Computed values

| Crystal | Symmetry | Case | Functional | Remark | Electron affinity [eV] |
|---|---|---|---|---|---|
| MgTe | - | (010)-cut slab, thickness ≈ 14 Å, S substituted for the outermost Te | LDA | - | 3.9 |
| monoclinic ZnSb2 | P2_1/c | (001)-oriented surface, slab thickness = 4.3 Å | BEEF-vdW | - | 4.6 |
| Sb6Se4Te5 | C2/m | sheet, 2 layers | rVV10 | - | 4.9 |
| trigonal K2CsAt3 | P-3m1 | (10-10)-oriented surface, slab thickness = 4.5 Å | HSE06 | - | 2.2 |
| tetragonal RuCs4O4 | I4/m | (001)-oriented surface, slab thickness = 5.9 Å | r2SCAN | not the ground state | 1.2 |
| tetragonal NbRhO4 | I4_1md | (110)-oriented surface, slab thickness = 11.9 Å | mBEEF | - | 5.9 |
| MnInI3 | - | (110)-cut slab, about 8 Å thick, orientation given in the ordered crystal's axes, with chlorine in place of the outermost iodine | HSE06 | - | 3.2 |
| Ag2ClBr | Fmm2 | (010) surface, 11.8 Å film | LAK | - | 4.2 |
| tetragonal Hg4CdSSe4 | I-4m2 | (100)-oriented surface, slab thickness = 6.4 Å | r2SCAN | - | 4.5 |
| rhombohedral SnInTe | R-3m | free-standing 2D crystal, 1-layer | SG4 | - | 4.3 |
| trigonal PtSrTeO6 | P312 | (11-20)-oriented surface, slab thickness = 7.9 Å | TM | - | 5.1 |
| AgBi3O4Br2 | Amm2 | (110) surface, 7.8 Å film | vdW-DF3-opt1 | - | 3.6 |
| monoclinic Pt2S3Se | Cm | free-standing 2D crystal, 1-layer | r²SCAN+D3(BJ)+SOC | doubtful | 4.7 |
| trigonal BiSeBr | P3m1 | free-standing 2D crystal, 2 layers thick | rVV10 | doubtful | 4.7 |
| tetragonal Al4InSb5 | I-4 | (100)-oriented surface, slab thickness = 19.7 Å | HSE06 | - | 4.1 |
| monoclinic HgCd4S3Te2 | Cm | (010)-oriented surface, slab thickness = 4.3 Å | HSE06 | - | 3.4 |
| monoclinic AlCoCl6 | C2 | free-standing 2D crystal, 2 layers thick | rVV10 | - | 5.7 |
| rhombohedral Ba4N2HBr | R-3m | (11-20)-oriented surface, slab thickness = 10.0 Å | HSE06 | - | 1.1 |
| rhombohedral TlRbI2 | R3m | (11-20)-oriented surface, slab thickness = 12.3 Å | PBEsol | - | 2.3 |
| orthorhombic AgKCsSb | Ama2 | (110)-oriented surface, slab thickness = 12.8 Å | r2SCAN | - | 2.6 |
| monoclinic Nb2SnO6 | C2/c | (001)-oriented surface, slab thickness = 11.1 Å | r2SCAN | - | 4.4 |
| monoclinic Tl2CaBr4 | C2/m | (001)-oriented surface, slab thickness = 15.8 Å | PBEsol | - | 2.8 |
| orthorhombic BaBF5 | Pmn2_1 | (100)-oriented surface, slab thickness = 7.4 Å | r2SCAN | - | 1.1 |
| tetragonal SnPb4S5 | I4/m | (100)-oriented surface, slab thickness = 13.9 Å | r²SCAN+rVV10 | - | 4.0 |
| Si2C | I41/amd | (110) surface, 4.6 Å film | HSE03 | - | 5.1 |
| rhombohedral GaIn3PSb3 | R3m | (11-20)-oriented surface, slab thickness = 11.1 Å | HSE06 | - | 3.8 |
| InGa3PAs3 | R3m | (11-20) surface, 10.1 Å film | r2SCAN | - | 4.1 |
| monoclinic LiH2N | C2/c | free-standing 2D crystal, 2 layers thick | LDA | - | 1.9 |
| MgCdZn2Se4 | Cm | (010) surface, 10.3 Å film | LDA | - | 4.2 |
| tetragonal Al2BaTe4 | P4/nbm | (100)-oriented surface, slab thickness = 12.7 Å | r2SCAN | - | 3.5 |
| trigonal NaKTeBr6 | P312 | (11-20)-oriented surface, slab thickness = 7.3 Å | HISS | - | 4.2 |
| Ga3In3SSe5 | - | Zn_Ga (next to 1 In, 2 S and 1 Se) in a sheet, 1 of 9 replaced | HSE12 | doubtful | 5.3 |